Calculated properties

Measurements on undoped NiMoO4 (C2/m) find a band gap of 2.2 eV. At the DD-r2SCANH level, a $\mathrm{Nb_{Mo}}$ center (site 1 of 2) in alpha-nickel molybdate (1 out of 4) shows a computed widest gap near the Fermi level of 2.794 eV, a net spin moment of the cell of 7 μB and a largest spin moment on one atom of 1.717 μB.
According to HSE06 hybrid DFT, a neutral C-on-N antisite (site 5 of 5) in Nb3Mo3CN5 (space group P3m1) (48-atom cell, from the pure elements) (remark: doubtful: it includes the strain energy of another functional's geometry) has a formation energy of 0.5 eV.
At the r2SCAN meta-GGA level, a (100)-oriented surface of Ruddlesden-Popper strontium orthotitanate (space group I4/mmm) (7.7 Å thick) shows a computed smallest direct gap of 3.052 eV.
According to HSE06 hybrid DFT, a $\mathrm{P_{As}}$ center in As$_{2}$BaGe$_{2}$ (space group P4$_{2}$mc) (x_P = 12.5%) has a lattice constant a of 7.827 Å, a lattice constant c of 8.679 Å, a mean distance from the doped site to its 2 nearest neighbours of 2.329 Å and a change in volume per atom of -0.895 %.
At the HSE06 hybrid DFT level, the (110) surface of NbRu5Si4 (space group P4/mmm) (6.2 Å film) shows a computed band gap of 0.0 eV.
According to MS0, a $\mathrm{Ti_{Pt}}$ center in BPt$_{2}$ (space group P6$_{3}$/mmc) (1 out of 16) has a substitution energy of -1.5 eV.
At the HSE06 hybrid DFT level, a $\mathrm{Ta_{Ti}}$ center in L12 Pd$_{3}$Ti (1 out of 8) (remark: doubtful) shows a density of states within about 0.4 eV of the Fermi level of 0.708 states/eV per atom.
At the HISS level, a (0001)-oriented surface of Ag$_{3}$Pd (space group P6$_{3}$/mmc) (11.6 Å thick) (remark: doubtful) shows a work function of 4.5 eV.
According to DFT (PBEsol), a neutral Sr vacancy in Sr2GaTaO6 (space group Fm-3m) (40-atom cell, from the pure elements) has a formation energy of 8.8 eV.
According to HSE06 hybrid DFT, ordered Cr$_{3}$Sn$_{0.5}$Si$_{0.5}$ (space group Pm$\bar{3}$) has a density of states within about 0.4 eV of the Fermi level of 0.528 states/eV per atom and an energy of mixing from Cr3Si and Cr3Sn in the Pm-3n structure of 19.44 meV/atom.
At the HSE06+D3 level, a two-dimensional structure of silicon phosphide (SiP) (space group R3m) (2 monolayers) shows a cleavage energy of 0.2 J/m2.
According to HSE06+D3(BJ), a neutral $\mathrm{V_{Hg}}$ center in HgP$_{2}$ (space group P$\bar{3}$m1) (27-site supercell) has a density of states within about 0.4 eV of the Fermi level of 0.017 states/eV per atom.